We ran DFT-r2SCAN on a Ga atom (bonded to 5 O; 3.39 Å from the defect) at an O vacancy (charge 0; the missing O was bonded to 1 Ga and 2 Zn; nearest metals Ga at 1.4 Å, Zn at 1.8 Å, Zn at 1.9 Å, Ga at 2.9 Å and Ga at 3.0 Å) in a-InGaZnO4 model prepared by cooling at 3 K/ps (remark: such values missed their lab check; a learned potential made the glass) and found that its quadrupole coupling C_Q of ⁷¹Ga is -5.8 MHz and its field-gradient asymmetry η is 0.50.